DFT-r2SCAN gives VSb2 (Pnnm) (no spin) a mass density of 7.26 g/cm3, a cohesive energy of 3.17 eV atom⁻¹ and an electronic density of states at the Fermi level N(EF) of 0.826 per eV per atom.

r2SCAN+rVV10 predicts that AgThCsPo3 (Cmmm) has a mass density of 7.67 g/cm3, an energy relative to competing phases of 12 meV per atom and a cohesive energy of 3.87 eV atom⁻¹.

DFT-PBEsol gives ordered NiGa0.5Al0.5 (P4/mmm) a theoretical band gap of 0.0 eV.

DFT-r2SCAN gives GaFeBSe4 (I-4) a mass density of 4.85 g/cm3, an energy relative to competing phases of 81 meV per atom and a cohesive energy of 3.78 eV atom⁻¹.

DFT-HSE06 gives α-LiAlO2 (R-3m) a theoretical band gap of 8.5 eV.

r2SCAN+rVV10 predicts that Zn2InGa2As3Te2 (Imm2) has a mass density of 5.58 g/cm3, an energy relative to competing phases of 32 meV per atom and a cohesive energy of 3.06 eV atom⁻¹.

the study of doping limits (r2SCAN+rVV10, against HSE06's band edges) gives ordered Rb0.5K0.5Sn (I4_1/acd) a p-type doping limit above the VBM of -0.57 eV and an n-type pinning energy below the CBM of -0.40 eV.

DFT-HSE06 gives Tl2Si2O7 (C2/m) a theoretical lowest direct bandgap of 3.26 eV and a theoretical band gap with SOC of 2.65 eV.